Task: estimate the r2SCAN on r2SCAN+rVV10 geometries result for a slab model of the orthorhombic Pca21 HfO₂ (001) surface (free-standing, 6 cation layers) (polar c axis, -1.5% in-plane biaxial strain, unpassivated, face labels refer to the polarization before relaxation) (remark: not checked against measurements).
Answer: parent-crystal energy at the film's strain, referenced to the bulk monoclinic P21/c phase at zero strain 93.3 meV per cation

Task: estimate the PBEsol ΔSCF on r2SCAN+rVV10 geometries result for a surface O atom (bonded to H and 2 Ga; 0.2 Å below the adsorbate-free surface's top heavy atom) beside reacted acetylacetone (enol) (split into C5H7O2 (on Ga) and H (on O)) on clean β-Ga₂O₃(010) slab (coverage = 0.73/nm2) (remark: its lab check passed, but had no case like this; the surface is metastable, as it has a lower form; other products may be lower).
Answer: EB(O 1s) (adsorbate-free surface E_vac = 0, calibrated to one experimental line) 537.97 eV and ΔBE(O 1s) vs. the substrate peak 1.55 eV

Task: estimate the HSE06 result for an interstitial N atom (Nᵢ) in GaAs (charge 0, spin 1/2, about C2v symmetry, nucleus: N with 1 As at 1.78 Å and 2 Ga at 1.91 to 1.92 Å, part of the defect, 1.78 Å from the atom with the most spin).
Answer: ¹⁴N isotropic hyperfine coupling constant 2.72 MHz, ¹⁴N dipolar HFCC A_dip (A∥ = A_iso + 2A_dip) 4.10 MHz, ¹⁴N quadrupole coupling constant e²qQ/h -4.46 MHz, η 0.10, Voronoi spin population of the atom 0.069 electrons and atomic s spin population ρs (PAW sphere) 0.002 electrons

Q: What does HSE06 give for interstitial H near Si₃N₄ on polar Al₀.₂₅Ga₀.₇₅N faces (5.4 Å into the amorphous Si3N4 from interface 2, the N face, (000-1), of Al0.25Ga0.75N against Si3N4, bonded to 1 N at charge +1, bonded to 1 Si at charge -1, Fermi level at the VBM of Al0.25Ga0.75N, against H2 molecules) (remark: one site in one model; not checked against measurements)?
A: The defect formation energy in charge state +1 is -3.30 eV.

Q: What does r2SCAN give for O interstitial in 2:1:1 (In:Ga:Zn) amorphous In-Ga-Zn oxide (at a site where it rests at charge 0 as a peroxide ion, with O bonded to Ga at 1.87 Å, In at 2.22 Å, and O bonded to Zn at 2.12 Å, In at 2.13 Å, In at 2.50 Å) (remark: a learned potential made the glass; not checked against measurements, and a related check on crystals missed; the RPA puts such levels lower in energy; one site in one model; includes a lasting rearrangement of the glass)?
A: The (0/-2) thermodynamic transition level below the conduction band edge is 0.84 eV.

Q: What does r2SCAN give for an O atom (bonded to 2 In and 1 Zn; 3.30 Å from the defect) at interstitial H (charge -1; as H on metal; nearest metals Zn at 1.7 Å, In at 1.9 Å, Zn at 2.5 Å, Zn at 3.2 Å and In at 3.3 Å) in In-Zn-O in the amorphous phase (In:Zn at. ratio 1:1) (remark: such values missed their lab check; a learned potential made the glass; usually not the lowest form at this charge)?
A: The NQCC C_Q for ¹⁷O is 5.53 MHz and the quadrupole asymmetry parameter η is 0.72.

Q: What does ωB97M-V//ωB97X-D3(BJ) give for the CBr₃⁺ + Cl + 2e⁻ channel in electron ionization of gaseous CClBr₃?
A: The thermochemical threshold at 0 K is 10.73 eV.

Q: What does ωB97M-V//ωB97X-D3(BJ) give for the gas-phase dissociation Ta(SH)5⁻ → Ta(SH)4 + SH⁻ (remark: not checked against measurements)?
A: The dissociation energy at 0 K is 2.86 eV.

Q: What does HSE06 on r2SCAN geometries give for an O atom (bonded to 1 In and 2 Ga; 3.63 Å from the defect) at an O vacancy holding two H (charge 0; as two H on metals; the missing O was bonded to 2 In, 1 Ga and 1 Zn; nearest metals Ga at 1.7 Å, Zn at 2.1 Å, In at 2.5 Å, In at 2.8 Å and Ga at 2.9 Å) in reduced-density amorphous InGaZnO₄ (ρ = 5.53 g cm⁻³) (remark: such values missed their lab check; a learned potential made the glass)?
A: The NQCC C_Q for ¹⁷O is 5.73 MHz.

Q: What does HSE06 on r2SCAN geometries give for an O atom (bonded to 1 In, 2 Ga and 1 Zn at 1.84 to 2.30 Å) in amorphous In-Ga-Zn oxide (In:Ga:Zn = 1:2:1) (defect-free, quenched sample 1) (remark: such values missed their lab check; a learned potential made the glass; the sign means little, as η is near 1)?
A: The NQCC C_Q for ¹⁷O is 3.83 MHz.

Q: What does ωB97X-D3(BJ) give for gaseous MoPhF5⁻ (doublet, anion of: pentafluoro(phenyl)molybdenum)?
A: The lowest Hirshfeld spin population on a single F atom is -0.01 and the highest Hirshfeld-partitioned spin population at a single F center is 0.07.

Task: estimate the scalar-relativistic Hartree-Fock result for a free pair of neutral sulfur and silver atoms (lowest state found, E(AB) − E(A) − E(B)) (remark: not checked against measurements).
Answer: V(r = 1.2 Å) 44.83 eV, V(r = 1.3 Å) 29.46 eV, V(r = 1.4 Å) 19.33 eV, V(r = 1.5 Å) 12.53 eV, V(r = 1.6 Å) 7.892 eV and V(r = 1.8 Å) 2.560 eV